DFT results

| Formula | Symmetry | Case | Functional | Remark | Result |
|---|---|---|---|---|---|
| Ag5HCl4 | I4/mmm | on the lattice of Na5HCl4 | PBE0 | - | computed Eg 2.33 eV |
| CrLaCl2F4 | I4/mmm | ferromagnetic (001) planes stacked antiferromagnetically | PBEsol+U | - | total magnetic moment per atom 0.00 Bohr magnetons per atom |
| Ni4Pt3Mn | P4/mmm | biaxially strained by +1% in the (001) plane | HSE12s | not the ground state | computed Eg 0.00 eV |
| Sr3In3Ge2TaO14 | P321 | - | LDA | doubtful | orientationally averaged effective hole mass (harmonic average) 4.195 m₀ |
| Ba2NCl | R-3m | - | PBEsol | - | electron band mass 0.56 m₀ |
| Mo3GaC2 | P63/mmc | - | PBEsol | without LO-TO splitting | top zone-centre optical mode 663 cm-1 |
| Sr3As2 | Immm | - | optB88-vdW | - | mean atomic volume 39.7 Å³/atom |
| ordered AlP0.75As0.25 | R3m | - | LDA | - | ΔHf -0.57 eV atom⁻¹ |